Calculated properties

Crystal; Case; Method; Remark; Areal density of electrode–oxide Ru-Hf bonds [per nm²]; Mean Ru-Hf bond length across the electrode/oxide interface [Å]; Areal density of electrode–oxide Ru-O bonds [per nm²]; Mean Ru-O bond length across the electrode/oxide interface [Å]
Ru/a-HfO2/Ru metal–insulator–metal (MIM) stack with (0001) electrode faces; interface ID: 2; r2SCAN; one small model of the interface; 5.3; 2.95; 7.4; 2.18